DFT results

The (11-20) surface of B2NP [P3m1] (10.1 Å film) was studied in GGA-PBE (remark: doubtful: it includes the strain energy of another functional's geometry), where its surface energy equals -0.24 J/m2.
Within PET-OMat-S (machine-learned potential), a (100) slab of NiLiP [P4/nmm] (film thickness 9.3 Å) is found to have a surface energy of 0.89 J/m2.
The (0001) surface of Sr3CrN3 [P63/m] (13.0 Å film) was studied in GGA-PBEsol (remark: doubtful: a reported test of magnetic order or of stability may not show what is said of it), where its surface energy equals 0.71 J/m2.
Within GGA-PBE, a (010) slab of ordered Ge0.5SiSn0.5C [Cm] (film thickness 7.0 Å) is found to have a surface energy of 1.13 J/m2.
Within PET-MAD-S 1.6 (machine-learned potential), a (10-10) slab of wurtzite aluminum monophosphide (film thickness 10.0 Å) is found to have a surface energy of 0.89 J/m2.
Within PET-OMAD-S (machine-learned potential), a (110) slab of chalcopyrite CGSe (film thickness 6.0 Å) is found to have a surface energy of 0.35 J/m2.
A (010) slab of SnGe2N4 [P21/m] (film thickness 4.8 Å) was studied in SCAN (remark: doubtful: it includes the strain energy of another functional's geometry), where its surface energy equals 2.05 J/m2.
A (11-20) slab of PtSeTe [P3m1] (film thickness 5.9 Å) was studied in PET-OMat-S (machine-learned potential), where its surface energy equals 0.66 J/m2.
Within GGA-PBE, a (11-20) slab of WSiC2 [R3m] (film thickness 9.3 Å) is found to have a surface energy of 1.92 J/m2.
A (10-10) slab of Fe2Mn [P-3m1] (film thickness 10.2 Å) was studied in MEAM (force field), where its surface energy equals 2.09 J/m2.
Within r²SCAN, a (11-20) slab of InAg2 [R3m] (film thickness 9.1 Å) (remark: doubtful: it includes the strain energy of another functional's geometry) is found to have a surface energy of 0.63 J/m2.
The (001) surface of CoCu3 [Cmcm] (7.0 Å film) was studied in MACE-MPA-0 (machine-learned potential), where its surface energy equals 1.61 J/m2.
Within GGA-PBEsol, a (110) slab of CsCl-type iron monoaluminide (film thickness 4.0 Å) is found to have a surface energy of 2.02 J/m2.
Within AM05, a (110) slab of GeNiSi [F-43m] (film thickness 7.9 Å) (remark: doubtful: it includes the strain energy of another functional's geometry) is found to have a surface energy of 1.17 J/m2.
A (110) slab of lutetium disilicate (Lu2Si2O7) [C2/m] (film thickness 15.8 Å) was studied in revPBE (remark: doubtful: it includes the strain energy of another functional's geometry), where its surface energy equals 0.89 J/m2.
Within GGA-PBEsol, the (100) surface of IrO2 [P42/mnm] (4.5 Å film) (remark: doubtful: it includes the strain energy of another functional's geometry) is found to have a surface energy of 2.21 J/m2.
A (001) slab of lithium magnesium nitride (LiMgN) [Pnma] (film thickness 12.5 Å) was studied in GGA-PBEsol, where its surface energy equals 1.91 J/m2.
Within PET-MAD-S 1.6 (machine-learned potential), a (010) slab of ScYN2 [C2/m] (film thickness 5.0 Å) is found to have a surface energy of 2.78 J/m2.
Within GGA-PBEsol, a (001) slab of Ag2Pt3 [C2/m] (film thickness 9.0 Å) is found to have a surface energy of 1.48 J/m2.
A (11-20) slab of ordered LiTa0.5Nb0.5O3 [R-3] (film thickness 10.4 Å) was studied in GGA-PBE (remark: doubtful: the cells may differ in a second way, such as a distortion that only some of them made, so their differences needn't come from the stated change), where its surface energy equals 0.83 J/m2.
Within GGA-PBEsol, the (100) surface of Ta2O5 [Cmmm] (9.7 Å film) (remark: doubtful: it includes the strain energy of another functional's geometry) is found to have a surface energy of 0.85 J/m2.
In experiments on Ti (P63/mmc), the mean surface energy is 1.7 J/m². Within GGA-PBEsol, the (0001) surface of alpha-Ti [P63/mmc] (16.2 Å film) is found to have a surface energy of 2.16 J/m2.
A (100) slab of ordered Sn0.5Si0.5O2 [P-421m] (film thickness 6.7 Å) was studied in DFT-LDA, where its surface energy equals 1.36 J/m2.
A (11-20) slab of AlGa2BAs4 [P3m1] (film thickness 9.6 Å) was studied in PBE+D3(BJ) (remark: doubtful: it includes the strain energy of another functional's geometry), where its surface energy equals 0.59 J/m2.
Within MACE-MPA-0 (machine-learned potential), a (001) slab of Sn2ZnO5 [Cmcm] (film thickness 10.4 Å) is found to have a surface energy of 1.42 J/m2.
Within PET-OMat-S (machine-learned potential), a (11-20) slab of O3-type sodium thiochromite [R-3m] (film thickness 7.1 Å) is found to have a surface energy of 0.72 J/m2.
A (010) slab of Ge2N2O [Cmc21] (film thickness 11.7 Å) was studied in GGA-PBE, where its surface energy equals 1.44 J/m2.
The (100) surface of Si3CSn2 [Imm2] (11.2 Å film) was studied in r²SCAN (remark: doubtful: it includes the strain energy of another functional's geometry), where its surface energy equals 0.60 J/m2.
A (100) slab of ZnTeO4 [Pnma] (film thickness 14.6 Å) was studied in GGA-PBE, where its surface energy equals 1.02 J/m2.
A (0001) slab of scandium(III) oxide (Sc2O3) [R-3c] (film thickness 9.4 Å) was studied in GGA-PBEsol, where its surface energy equals 1.32 J/m2.
A (11-20) slab of PdAgAu2 [P-6m2] (film thickness 5.8 Å) was studied in MACE-MPA-0 (machine-learned potential), where its surface energy equals 1.01 J/m2.
A (001) slab of ordered Ge0.5Si0.5O2 [C2] (film thickness 6.3 Å) was studied in RPBE (remark: doubtful: it includes the strain energy of another functional's geometry), where its surface energy equals 1.06 J/m2.